Computed values

Formula & Symmetry & Theory & m$_e$* [m_e] \\
\hline
lithium iridium oxide Li$_5$IrO$_4$ & #12 & r2SCAN & 4.90 \\
magnesium mercury selenide MgHgSe$_2$ & #115 & r2SCAN+rVV10 & 0.13 \\
copper cadmium fluoride CuCdF$_5$ & #2 & r2SCAN & 3.70 \\
Na2SrV3O9 & P21/c & r2SCAN+U & 11.00 \\
La$_2$AtBr$_5$ & #6 & r2SCAN+rVV10 & 29.00 \\
gadolinium bismuth chromium oxide GdBiCr$_2$O$_8$ & #44 & r2SCAN+U & 2.90 \\
C$_{10}$H$_{11}$ClO$_3$ & #9 & r2SCAN+rVV10 & 10.00 \\
zirconium tin oxide ZrSnO$_3$ & #148 & r2SCAN+rVV10 & 1.40 \\
barium titanium ruthenium oxide Ba$_2$Ti$_3$Ru$_4$O$_{18}$ & #14 & r2SCAN & 1.80 \\
yttrium cobalt iodide Y$_7$CoI$_{12}$ & #148 & r2SCAN+rVV10 & 2.80 \\
GdHoCu$_2$O$_2$Se$_2$ & #99 & r2SCAN & 0.29 \\
lithium uranium tin selenide Li$_2$USnSe$_4$ & #10 & r2SCAN & 3.90 \\
C$_7$H$_9$ClN$_4$O$_2$ & #2 & r2SCAN+rVV10 & 8.40 \\
iridium thallium lead hydride IrTlPbH$_6$ & #156 & r2SCAN & 0.91 \\
C$_{14}$H$_8$Cl$_2$N$_4$O$_2$ & #12 & r2SCAN+rVV10 & 2.80 \\
rubidium sodium lead fluoride RbNaPbF$_6$ & #149 & r2SCAN & 1.30 \\
CrSb$_3$(PO$_4$)$_6$ & #146 & r2SCAN+U & 0.77 \\
potassium cobalt oxide K$_3$CoO$_3$ & #176 & r2SCAN+U & 26.00 \\
Na3NpS4 & P2/c & r2SCAN & 7.90 \\
SrCaAt$_4$ & #10 & r2SCAN+rVV10 & 0.32 \\
C$_{13}$H$_{14}$O$_3$ & #2 & r2SCAN+rVV10 & 3.90 \\
C$_{22}$H$_{26}$Br$_2$CuN$_2$O$_4$ & #2 & r2SCAN+rVV10 & 14.00 \\
lithium thallium chromium oxide LiTlCrO$_4$ & #173 & r2SCAN & 3.90 \\
K$_2$Cd$_2$Te$_2$Se & #12 & r2SCAN+rVV10 & 0.26 \\